- amorphous gallium-zinc oxide (1:1 Ga:Zn), Zn atom (neighbours O at 1.91, 1.91 and 2.00 Å; nearest metal Zn at 2.80 Å; 4.52 Å from the defect) at an O vacancy (charge +1; the missing O was bonded to 2 Ga and 1 Zn; nearest metals Ga at 1.9 Å, Zn at 1.9 Å, Ga at 2.5 Å, Zn at 3.0 Å and Ga at 3.4 Å): r²SCAN (remark: not checked against measurements; a learned potential made the glass; the isotropic part lacks core polarization; this form is never the stable one in HSE06) ⁶⁷Zn isotropic hyperfine parameter A$_{iso}$ 6.6 MHz, smallest-magnitude principal value of the ⁶⁷Zn hyperfine tensor 6.0 MHz, ⁶⁷Zn hyperfine principal value (intermediate in magnitude) 6.5 MHz, principal ⁶⁷Zn hyperfine coupling constant of largest magnitude 7.3 MHz
- unpassivated a-Al$_{2}$O$_{3}$ slab without adsorbates, HfCl4 adsorbed on a full inhibitor layer of (dimethylamino)trimethylsilane (bound by SiMe3(NMe2) → SiC4H12N* + CH3*; 0.9 per nm²), 1.11 nm² cell, gas at 10 Pa: transition-state theory on optB88-vdW//r2SCAN+rVV10 (remark: not checked against measurements; one patch of a glass that a learned potential made; with estimated vibrations) log10 θ$_{eq}$ of the intact molecule at 250 °C, neglecting reactions 0.0
- monoclinic HfO2 in P21/c, C on O's site next to a vacancy of O, charge -1, spin 1/2, on the O site with 4 Hf at a mean 2.20 Å and the O site with 3 Hf at a mean 2.08 Å, about C1 symmetry, nucleus: Hf with 5 O at 2.06 to 2.30 Å and 1 C at 2.09 Å, 3.43 Å from the atom with the most spin: HSE (remark: hardly checked against measurements for such a metal; the orbital term is left out, and may be large; the isotropic part lacks core polarization) principal component of A(¹⁷⁷Hf) with the smallest absolute value 7.94 MHz, principal component of A(¹⁷⁷Hf) with the second-largest magnitude 12.2 MHz, ¹⁷⁷Hf HFC principal value A$_{ii}$ (greatest in magnitude) 27.0 MHz
- NO/Si(100)-p(2×2), clean surface with buckled dimers, coverage 0.85 per nm², intact: r2SCAN+rVV10 in VASP (remark: this method missed its lab check) E$_{slab}$+ads − E$_{slab}$ − E$_{ads}$,free -2.23 eV
- amorphous In-Ga-Zn-O (In:Ga:Zn = 1:2:1), O atom (bonded to 2 In and 2 Zn; 3.79 Å from the defect) at interstitial H (charge -1; as a hydroxyl; nearest metals In at 2.5 Å, In at 2.6 Å, In at 2.6 Å, Ga at 2.9 Å and In at 3.0 Å): r²SCAN (remark: not checked against measurements; a learned potential made the glass; it may ionize in a larger cell; metals trap two of the electrons, and in HSE06 such forms are almost never as stable as charge +1; includes a lasting rearrangement of the glass; without the cell's charged background, about 0.2 eV higher per unit of positive charge; with the core hole its sign may differ) initial-state O 1s core-level binding energy shift relative to the O average in the defect-free film -0.01 eV, change in the atom's initial-state O 1s binding energy on introducing the defect 0.10 eV
- Sc:Hf$_{0.5}$Zr$_{0.5}$O$_{2}$ in the antipolar Pbca phase, 6.25 cation% Sc, with compensating V_O on 1.56% of O sites, clamped to the polar phase's (111) plane at +3% biaxial strain, in its own lowest orientation, one quasi-random Hf15Zr15Sc2O63 cell: r²SCAN (remark: not checked against measurements) minimum pseudocubic lattice parameter 5.101 Å, length of the middle pseudocubic axis 5.155 Å, largest of the three pseudocubic cell lengths 5.299 Å
- perfect crystal of fcc Cu, pulled normal to (310) at 0 K with the lateral lattice held and no shear, in its smallest cell, which allows no slip, tension positive: RPBE normal stress at 33.75% strain 18.2 GPa, normal stress at 34.5% strain 18.2 GPa, normal stress at 36% strain 18.1 GPa, normal stress at 39% strain 18.0 GPa, normal stress at 42% strain 17.7 GPa
- IGZO in P2/m, Se$_\text{O}$, with its cations ordered, on the O site with 2 Ga + 2 Zn neighbours at a mean 2.03 Å, net spin 0 μB at charge +2 and 1 μB at charge +1: HSE (remark: one charge is never the lowest (negative U); one vibration describes it poorly; from an extrapolated curve; such barriers missed their lab check, and real ones can be far lower) classical electron capture barrier at charge +2 from the configuration coordinate diagram 0.20 eV, E$_{b}$ (Marcus), electron capture, q = +2 0.03 eV, Marcus barrier height for hole trapping at the defect with charge +1 0.07 eV
- a stack of amorphous ZrO2 between TiN(001) electrodes, interface 1: LAK (remark: one small model of the interface; the same calculation in HSE06 failed its lab check) n-type Schottky barrier height (metal Fermi level to oxide CBM) 0.73 eV
- polar orthorhombic (Pca21) ZrO$_{2}$ with Ga on 6.25% of the cation sites and compensating vacancies on 1.56% of the O sites, (001) film at -2% biaxial strain, one quasi-random Zr30Ga2O63 cell, single domain, axis 1 the long one and 3 along the polarization as counted from fluorite: LDA (remark: not checked against measurements) elastic constant C$_{44}$ 71 GPa, elastic constant C$_{55}$ 73 GPa, elastic constant C$_{66}$ 121 GPa
- Na interstitial in a-La$_{2}$O$_{3}$, charge +1, Fermi level at mid-gap, mean over cells' lowest sites: DD-PBE0 on r2SCAN geometries (remark: not checked against measurements; a learned potential made the glass; the glass settled further in some cells) solution energy relative to a free sodium atom -2.48 eV
- P-doped silica glass (PSG, atomic P/Si = 1/8, Si$_{32}$P$_{4}$O$_{74}$ supercell), one H2 molecule, at one cell's bottleneck, in a ring of 9 Si, 1 P and 10 O atoms, centred 2.29 Å from the nearest atom of the undisturbed glass, closest contact H to O 2.24 Å: r2SCAN+rVV10 (remark: not checked against measurements; the glass is a bond-switching model) permeation activation energy E$_{P}$ (maximum along the most favorable pathway through the glass, measured from the free gas) 0.25 eV, diffusion barrier (highest point on the lowest-barrier path through the glass, relative to the lowest-energy site) 0.39 eV, zero-point energy correction to the permeation barrier 0.13 eV
- reaction SiCl3N(CH3)2* → N(CH3)2* + SiCl3* on Si/Ti-terminated C54-TiSi2(131) (axes a < b < c): RPBE//rev-vdW-DF2 (remark: not checked against measurements) reaction energy with each species adsorbed separately -1.44 eV
- OH⁺ + InCl(OH) + 2e⁻ fragmentation channel of gas-phase InCl(OH)$_{2}$ under electron impact: CCSD(T)//ωB97X-D3(BJ) (remark: not checked against measurements) thermodynamic threshold energy at 0 K 16.51 eV
- interstitial C near the interface of SiO2 on 4H-SiC(1-100), 1.1 Å into the amorphous SiO2 from interface 1, bonded to 1 C + 1 O at charge +2, bonded to 1 O + 2 Si at charge -2: HISS (remark: one site in one model; includes a wider rearrangement of the stack; the defect moves or rebonds away from this site; the same calculation in HSE06 missed its lab check) U_eff (q = +1) 0.56 eV, U_eff (q = -1) 1.27 eV
- hydroxylated m-ZrO$_{2}$($\bar{1}$11) (4.5 bridging OH nm⁻²), reaction OH* + CF3COOH → O2CCF3* + H2O (surface group's replacement), 1.33 nm² cell: r2SCAN+rVV10 (remark: a more strongly bound state lies off this path) ZPE(adsorbed state before reaction) − ZPE(separated reactants) 0.00 eV